First-principles data

Q: What does GGA-PBEsol give for As2In3P (Cm, no. 8)?
A: The total energy minus that of the Pm configuration in which 44% of pairs are unlike is 1.863 meV atom⁻¹.